Computed values

| Compound | Space group | Case | Functional | Remark | net spin within the atom's Voronoi cell [electrons] |
|---|---|---|---|---|---|
| o-HfO2 | Pca21 | W_{Hf}, charge -3, spin 1/2, about C1 symmetry, nucleus: Hf with 7 O at 2.05 to 2.25 Å, 3.62 Å from the atom with the most spin | DD-PBE0 on HSE06 geometries | the electron may be partly the host's own | 0.007 |
| 4H-SiC | P63mc | Al on Si's site next to interstitial F, 4H polytype, charge -1, spin 1/2, on the hexagonal site of Si, about C1 symmetry, nucleus: Si with 1 F at 1.83 Å and 4 C at 1.90 to 1.93 Å, 1.9 Å from the atom with the most spin | PBEsol on HSE06 geometries | this charge is never the stable one | -0.004 |
| HfZrO4 | Pc | La on Hf's site next to N on O's site, polar orthorhombic phase, Hf and Zr in alternate (001) planes, charge +1, spin 1/2, on the O site with 2 Hf and 2 Zr at a mean 2.19 Å, about C1 symmetry, nucleus: Hf with 6 O at 1.97 to 2.27 Å and 1 N at 2.15 Å, 2.15 Å from the atom with the most spin | r²SCAN on HSE06 geometries | this charge is never the stable one | -0.007 |
| Si | - | Pt_{Si}–S_{Si} complex, charge -1, spin 1/2, about Cs symmetry, nucleus: Pt with 4 Si at 2.35 to 2.79 Å and 1 S at 2.40 Å, part of the defect and with the most spin | r²SCAN on HSE06 geometries | this charge is never the stable one | 0.217 |
| rutile TiO2 | P42/mnm | Ni on Ti's site, charge +1, spin 1/2, about C1 symmetry, nucleus: Ti with 6 O at 1.80 to 2.19 Å, 2.19 Å from the atom with the most spin | r²SCAN on HSE06 geometries | this charge is never the stable one; the ground state is unsure | -0.016 |